Br4ClSb [C2/m, No. 12] / r2SCAN+D4 / ρ_calc 3.56 g/cm3 / decomposition energy (negative if stable) 44 meV/atom
F3TlV [Pm-3m, No. 221] / r2SCAN+rVV10 / ρ_calc 7.23 g/cm3 / decomposition energy (negative if stable) 16 meV/atom / atomisation energy per atom 4.64 eV atom⁻¹